Crystal; Space group; Case; Functional; Remark; Result; measured
low-density amorphous InGaZnO4 (5.53 g/cm³); -; "Ga atom (bonded to 3 O and 1 H; to 4 O without the defect; 1.70 Å from the defect) at an O vacancy holding one H (charge -1; as H on metal; the missing O was bonded to 1 Ga and 2 Zn; nearest metals Zn at 1.8 Å, Zn at 2.5 Å, Ga at 2.7 Å, Zn at 3.4 Å and Ga at 3.8 Å)"; r²SCAN; "such values missed their lab check; a learned potential made the glass; metals trap two of the electrons, and in HSE06 such forms are almost never as stable as charge +1"; "C_Q(⁷¹Ga) 19.8 MHz; quadrupole asymmetry parameter η 0.53"; -
Si; -; B_Si-Fe_i complex, charge 0, spin 3/2, about C3v symmetry, nucleus: Si with 1 B at 2.13 Å, 3 Si at 2.37 to 2.47 Å and 1 Fe at 2.56 Å, 2.56 Å from the atom with the most spin, mean of 3 alike; r2SCAN on HSE06 geometries; the isotropic part lacks core polarization; "²⁹Si isotropic hyperfine coupling constant -3.26 MHz; anisotropic HF interaction constant b for ²⁹Si (defined by A∥ = a + 2b) -1.38 MHz"; -
gaseous AlH2(OH); -; -; PBE0-D3(BJ); -; "Al-L bond length (L bound through H) 1.575 Å; Al-L bond length (L bound through O) 1.696 Å; intrinsic atomic orbital (IAO) charge of the central Al atom 1.00 e; Bader charge of the central Al atom 2.31 e"; -
OZn; -; Bi_Zn; HSE06; -; "d_min(Bi–O), q = +1 2.17 Å; displacement of Bi from the lattice site in charge state +1 0.05 Å"; -
gaseous HfCl3(AsH3); -; name: (arsine)trichlorohafnium; ωB97M-V//ωB97X-D3(BJ); "not checked against measurements; a ground state's spin is unsure"; adiabatic EA 1.02 eV; -
amorphous Al2O3 surface at a coverage of 7.2 OH per nm²; -; "F atom (in F5Mo; bonded to Mo; one of 4 alike) of reacted MoF6 (split into F5MoO (with O from the slab, with no bond to the surface) and F (on Al)), surface concentration Γ = 0.90 nm⁻²"; r2SCAN ΔSCF on r2SCAN+rVV10 geometries; "its lab check passed, but had no case like this; one small patch, and a learned potential made the glass; the surface is metastable, as it has a lower form; includes a rearrangement of the slab; other products may be lower"; F 1s XPS binding energy referred to the vacuum level of the surface before adsorption and calibrated to a single measured peak 690.53 eV; -
Al2CaGe2; #164; after r2SCAN structural relaxation; PBEsol; -; "ballistic conductance per unit area across the (0001) plane 0.0764 ×10¹⁵ S/m²; ballistic conductance per unit area across the (10-10) plane 0.120 ×10¹⁵ S/m²; ballistic conductance per unit area across the (11-20) plane 0.122 ×10¹⁵ S/m²; ballistic conductance per unit area across the (10-11) plane 0.113 ×10¹⁵ S/m²"; -
gas-phase oxidative addition WCp2 + H2O → WHCp2(OH); -; -; PW6B95-D3(BJ)//ωB97X-D3(BJ); "the same calculation in ωB97M-V missed its lab check on activation energies; strong spin-orbit coupling is left out"; ΔH‡ (298 K, singlet path, vs. separated reactants) 12.6 kJ mol⁻¹; -
the reaction SiH4* → SiH3* + H* on Mo(110) precovered with 10.7 Si per nm²; -; 1.12 nm² cell; harmonic transition-state theory on r2SCAN+rVV10//rev-vdW-DF2; the same calculation in rev-vdW-DF2 missed its lab check on clean surfaces' barriers; "log10(k1/s⁻¹), forward step, T = 200 °C 9.6; log10(k1/s⁻¹), forward step, T = 300 °C 9.9; log10(k1/s⁻¹), forward step, T = 400 °C 10.1; log10 of the site-normalized backward rate constant in s⁻¹ at unit coverages, 300 °C 0.3; log10 of the reactive sticking probability at 300 °C -1.7"; -
gas-phase oxygen transfer Ir(acac) + N2O → IrO(acac) + N2; -; acac: acetylacetonate; ωB97X-D3(BJ); -; "ΔS_act at 298 K and 1 bar (triplet PES, separated reactants as reference) -141.8 J/(mol K); ZPE(TS) − ZPE(separated reactants) for the triplet channel -0.6 kJ mol⁻¹"; -
bulk ScF3; Pm-3m; etch reaction ScF3(s) + 2 HCl(g) → ScFCl2(g) + 2 HF(g); ωB97M-V//r2SCAN+rVV10; only r2SCAN+rVV10 has a lab check's verdict; total reaction energy per atom removed 4.03 eV; -
the aqueous cleavage of the Si-N bond of Si(NH2)2F-NHSiH3 (a cluster model of silicon nitride) by HF2⁻ with NH4⁺; -; 3 further explicit waters, etchant at 1 mol/L, its parts already together, associative path; r2SCAN-D4/SMD//B3LYP-D4; "this method missed its lab check; the change with temperature is unreliable; probably overstates the barrier, as another protonated group would leave first; another path, with a much lower barrier, may be taken instead; ωB97M-V's Si-N barriers are far below those from measured etch rates"; log10 of the Eyring rate constant per bond (s⁻¹) at 80 °C and 1 M preassociated etchant 4.4; -
NiSi2; Fm-3m; (111) surface, outer planes as cut: Si/Ni/Si/Si at depths of 0.0/0.8/1.6/3.1 Å; RPBE//rev-vdW-DF2; not checked against measurements; WF 4.51 eV; NiSi2 (Fm-3m): work function 5.03 eV
Si0.5Ge0.5(100)-2×1 with 1 ML of H (one on every dimer atom); -; "C atom (in C5H11O2; bonded to 4 C) of reacted tBuCOOH (turned into C5H11O2 (with H from the slab, on Si)), surface concentration Γ = 0.82 nm⁻²"; HSE06 ΔSCF on r2SCAN+rVV10 geometries; "one random arrangement of the alloy; other products may be lower"; C 1s XPS binding energy referred to the vacuum level of the surface before adsorption and calibrated to a single measured peak 289.97 eV; -
β-phase Si3N4(0001) with 6.0 NH2 and 6.0 NH per square nanometre and ZrCl4 adsorbed on it; -; undissociated, 0.67 molecules/nm²; CCSD(T)-corrected RPA+rSE//r2SCAN+rVV10; not checked against measurements; Ead (negative values indicate attraction to the surface) -1.30 eV; -
reaction CN* → C* + N* on Si-terminated C54-TiSi2(111); -; -; harmonic transition-state theory on optB88-vdW//rev-vdW-DF2; "the same calculation in rev-vdW-DF2 missed its lab check on barriers; the surface itself rearranges"; "log10(k1/s⁻¹), forward step, T = 200 °C 3.2; log10(k1/s⁻¹), forward step, T = 300 °C 5.0; log10(k1/s⁻¹), forward step, T = 400 °C 6.2; log10 of the site-normalized backward rate constant in s⁻¹ at unit coverages, 300 °C -6.6"; -
amorphous SiO2 surface at a coverage of 4.1 OH per nm²; -; "F atom (in a molecule with no bond to the surface; bonded to H; accepting an H bond from O, donating an H bond to O) of intact adsorbed HF, surface concentration Γ = 0.69 nm⁻²"; r2SCAN ΔSCF on r2SCAN+rVV10 geometries; "its lab check passed, but had no case like this; one small patch, and a learned potential made the glass; the surface is metastable, as it has a lower form"; F 1s XPS binding energy referred to the vacuum level of the surface before adsorption and calibrated to a single measured peak 692.65 eV; -
tetragonal BaTiO3; P4mm; Co on Ti's site; HSE06; "the perfect host is probably unstable at 0 K; less sure for a partly filled d or f shell; a charge may not be stable; the host's gap is unsure; this method missed its lab check"; "(−2/−3) triple acceptor level above the valence band 3.27 eV; (−2/−3) triple acceptor level below the conduction band 0.10 eV"; -
surface reaction IrI(ads) → Ir(ads) + I(ads) on Ir(111); -; -; harmonic transition-state theory on optB88-vdW//rev-vdW-DF2; the same calculation in rev-vdW-DF2 missed its lab check on barriers; "log10(k1/s⁻¹), forward step, T = 200 °C 7.6; log10(k1/s⁻¹), forward step, T = 300 °C 8.4; log10(k1/s⁻¹), forward step, T = 400 °C 9.0; log10 of the site-normalized backward rate constant in s⁻¹ at unit coverages, 300 °C 10.8"; -
amorphous 10:1:1 indium-gallium-zinc oxide; -; "O atom (bonded to 3 In and 1 Zn; 3.70 Å from the defect) at interstitial H (charge +1; as a hydroxyl; nearest metals In at 2.5 Å, In at 2.7 Å, Zn at 2.7 Å, In at 2.9 Å and In at 3.1 Å)"; LAK on r2SCAN geometries; "such values missed their lab check; a learned potential made the glass; the sign means little, as η is near 1"; ¹⁷O C_Q -0.56 MHz; -
amorphous Ga-Zn oxide (Ga:Zn = 2:1); -; "O atom (bonded to 2 Ga and 1 Zn; 3.04 Å from the defect) at interstitial H (charge -1; as H on metal; nearest metals Ga at 1.6 Å, Zn at 1.8 Å, Ga at 2.9 Å, Ga at 3.2 Å and Zn at 3.2 Å)"; r²SCAN; "such values missed their lab check; a learned potential made the glass; usually not the lowest form at this charge; includes a lasting rearrangement of the glass"; "¹⁷O C_Q 4.98 MHz; quadrupole asymmetry parameter η 0.60"; -
gaseous BCl2(dmp); -; name: dichloro(3-dimethylaminopropyl)borane; B2GP-PLYP-D3(BJ)//ωB97X-D3(BJ); not checked against measurements; "ionization energy without geometry relaxation 9.61 eV; adiabatic ionization energy (AIE) 8.72 eV"; -
Mn_1 on W(110); -; -; RPBE; the same calculation in r2SCAN+rVV10 missed its lab check on barriers; adatom migration barrier for hopping in the most favorable direction 0.339 eV; -
MeC(NMe)2* + HCOOH* → MeC(NMe)(NHMe)* + HCOO* on Ru(10-11); -; HMe-amd: N,N'-dimethylacetamidine, Me-amd: N,N'-dimethylacetamidinate; RPBE//rev-vdW-DF2; -; ΔE‡ from the separately adsorbed reactants 0.56 eV; -